Calculated properties

[HSE06-D3(BJ)//r²SCAN+rVV10] amorphous SiO2 surface with an OH density of 4.1 nm⁻², reaction [C6H5O]* + HfCl4 → Cl* + [C6H5O]HfCl3 at a full inhibitor layer of phenol (bound by phenol + OH* → C6H5O* + H2O; 4.1 per nm²), 1.45 nm² cell (remark: not checked against measurements; one patch of a glass that a learned potential made; the slab has a lower form): transition-state energy (relative to the separated reactants) = 1.84 eV, activation barrier (from the adsorbed state) = 2.53 eV, reaction energy (from the separated reactants to the adsorbed products) = -0.01 eV, reaction energy (from the separated reactants to the separated products) = 0.72 eV
[r²SCAN+rVV10] tungsten (110) surface with an ordered (2×1) oxygen adlayer in three-fold hollows at half-monolayer coverage, bis(ethylcyclopentadienyl)ruthenium adsorbed on a full inhibitor layer of aniline (bound by aniline → C6H6N* + ½ H2; 3.5 per nm²), less one molecule per cell,, 1.70 nm² cell: shortest distance from the molecule's H to an inhibitor's H = 1.83 Å, height of the precursor's Ru above the undisturbed layer's top heavy atom = 0.6 Å, net Bader charge of the adsorbed molecule = 0.01 e
[transition-state theory on rev-vdW-DF2//r²SCAN+rVV10] bare Cu(111), reaction C2H3O2* → C2H3O* + O* at a full inhibitor layer of acetic acid (bound by AcOH → C2H3O2* + ½ H2; 6.7 per nm²), 1.48 nm² cell (remark: r2SCAN+rVV10 missed its lab check on layers' densities and losses; faster ways of decomposing weren't searched; the product can fall back, so it assumes a further step that takes 1 s; the products may lie far above their lowest places; with estimated vibrations): log10 of the net rate per site in s⁻¹, ignoring competing reactions (150 °C) = -26.3, log10 of the net rate per site in s⁻¹, ignoring competing reactions (250 °C) = -21.3, log10 of the net rate per site in s⁻¹, ignoring competing reactions (350 °C) = -17.9, log10 of the net rate per site in s⁻¹, ignoring competing reactions (450 °C) = -15.5
[transition-state theory on r²SCAN+rVV10] amorphous HfO2 surface with an OH density of 6.7 nm⁻², reaction O-H* + SiH3(nBu) → O-SiH2(nBu)* + H2 (SiH3(nBu) = butylsilane), 1.19 nm² cell, gas at 10 Pa (remark: this method missed its lab check on sticking probabilities; a lower path may exist; one patch of a glass that a learned potential made): log10 of the net rate per site in s⁻¹, ignoring competing reactions (150 °C) = -5.1, log10 of the net rate per site in s⁻¹, ignoring competing reactions (250 °C) = -4.6, log10 of the net rate per site in s⁻¹, ignoring competing reactions (350 °C) = -4.2, log10 of the net rate per site in s⁻¹, ignoring competing reactions (450 °C) = -3.9
[transition-state theory on rev-vdW-DF2//r²SCAN+rVV10] clean TiN (100) facet, reaction ZrCl4 → ZrCl3* + Cl* at a full inhibitor layer of butanethiol (bound by BuSH → C4H9S* + ½ H2; 5.6 per nm²), 1.78 nm² cell, gas at 10 Pa (remark: not checked against measurements; from a constrained structure, not a true saddle; other bonds change too; the inhibitors move aside, over an unknown barrier; the reference layer relaxed to a lower form; the top is only an upper limit; the top may be a constrained point on the way into the layer; with estimated vibrations): log10 of the rate constant of the reaction from the adsorbed state in s⁻¹ (250 °C) = -18.2
[optB88-vdW//r²SCAN+rVV10] Ru(0001), with a full layer of H in fcc hollows, reaction Ru(tmm)(CO)3 → C7H5O3Ru* + H* (by C-H scission; Ru(tmm)(CO)3 = tricarbonyl(trimethylenemethane)ruthenium), 1.01 nm² cell (remark: not checked against measurements): reaction energy (from the separated reactants to the adsorbed products) = 1.25 eV
[transition-state theory on rev-vdW-DF2//r²SCAN+rVV10] amorphous Si3N4 with 4.3 F and 4.3 NH per nm², reaction Mo(PhEt)2 → Mo(PhEt)* + PhEt (Mo(PhEt)2 = bis(ethylbenzene)molybdenum), 1.16 nm² cell, gas at 10 Pa (remark: this method missed its lab check on sticking probabilities; a lower path may exist; a structure isn't fully relaxed; an upper limit; from a constrained structure, not a true saddle; its edge-sharing tetrahedra may be unusually reactive; one patch of a glass that a learned potential made; the slab has a lower form; with estimated vibrations): log10 of the reaction probability per collision (250 °C) = -19.1